PBEsol run on ordered NbAs₀.₅P₀.₅ (space group Imm2), (010) slab, 5.1 Å thick film finished: γ_surf = 2.78 J/m²
HSEsol run on NiWO₄ (space group P2/c), (001) slab, 7.3 Å thick film (remark: not the ground state) finished: total magnetic moment per atom = 0.33 μB/atom
PBE+D3(BJ) run on BiSbSe₃ (space group R3m) finished: V/N = 27.1 Å3/atom
PBE run on ordered Sn₀.₁₂₅Si₀.₃₇₅Ge₀.₅ (space group C2), Ga_Si defect (site 3 of 3), 1 out of 12 (remark: doubtful: it includes the strain energy of another functional's geometry) finished: energy of substitution = 0.00 eV
vdW-DF-C09 run on ZrSeTe (space group P3m1), sheet, 2-layer slab (remark: doubtful) finished: WF = 4.96 eV
optB88-vdW run on ordered W₀.₅Mo₀.₅N (space group P3m1), (0001) biaxial strain, ε∥ = +1% finished: D(E) averaged from about 0.4 eV below to about 0.4 eV above EF = 0.587 states/eV per atom
PBEsol run on YLuCl₆, S_Cl defect in a sheet, 1 out of 24 finished: lattice parameter a = 6.772 Å, thickness between the outermost atoms = 3.227 Å, mean distance between the dopant and its 2 nearest neighbours = 2.670 Å, relative change in area per atom = -0.255 %
PBE run on HfPtSe₂Te₂, sheet (remark: doubtful) finished: D(E) averaged from about 0.4 eV below to about 0.4 eV above EF = 0.254 states/eV per atom